## CH3N(CH3)CH2C(CH3)O adsorbed on Al/Cu-terminated θ-CuAl2(101)
r2SCAN+rVV10//rev-vdW-DF2 results
remark: the same calculation in rev-vdW-DF2 missed its lab check
adsorption energy (negative if bound): -2.41 eV
formation energy (against CH4(g), H2O(g), NH3(g) and H2(g)): 3.70 eV